Simulation summary

BaSn4Te5 (I4/m, tetragonal) by r2SCAN meta-GGA → density 5.93 g/cm3, energy relative to competing phases 50 meV/atom, crystal binding energy relative to isolated atoms 3.23 eV/atom
bromine(I) oxide (Br2O) (I4_1/amd, tetragonal) by r2SCAN+D4 → density 4.06 g/cm3, energy relative to competing phases 293 meV/atom